Computed values

Within GGA-PBEsol, SnPtS4 (I41md) is found to have a near-Fermi-level density of states (DOS, window half-width ≈ 0.4 eV) of 0.622 states/eV per atom.
Within GGA-PBEsol, monoclinic Y₂ScInN₄ (C2/m) is found to have a static dielectric constant ε0 of 49.
Within PET-MAD-S 1.6 (machine-learned potential), monoclinic TaRuCu₃Pt (Cm) (ordered, space group Cm, 33% unlike pairs) is found to have a configurational energy (R3m ordering taken as zero) of 47.29 meV atom⁻¹.
Within GGA-PBEsol, tetragonal TaMoN (P4/nmm) (1.5 GPa) is found to have a near-Fermi-level density of states (DOS, window half-width ≈ 0.2 eV) of 0.264 states/eV per atom.
orthorhombic TaMnRhPt (Pmmm) (↑↑↓) was studied in rMS-RPBEl, where its total magnetic moment per atom equals 0.2 μB/atom.
Within MS2, Mg3WO6 (R3) is found to have a formation enthalpy of -2.7 eV atom⁻¹.
trigonal PtTeSe (P-3m1) was studied in rev-vdW-DF2, where its near-Fermi-level density of states (DOS, window half-width ≈ 0.4 eV) equals 0.371 states/eV per atom.
Within r²SCAN, rhombohedral Fe₅CoNi (R3m) (remark: doubtful: it includes the strain energy of another functional's geometry) is found to have a formation enthalpy of 0.2 eV atom⁻¹.